DFT results

Calculations on the aqueous conversion of [YF2(H2O)6]⁺ (dodecahedral, singlet) to [YF2(H2O)5]⁺ (pentagonal bipyramidal, singlet) (liquid water as the balancing species) with ωB97M-V/SMD//B3LYP-D4 with no outer waters (remark: not checked against measurements) yield a standard Gibbs energy change at 25 °C of 0.6 kJ/mol.